Computed values

Crystal & Functional & Average DOS within approximately ±0.2 eV of the Fermi level [states/eV per atom] \\
\hline
tetragonal palladium difluoride & LAK & 0.798 \\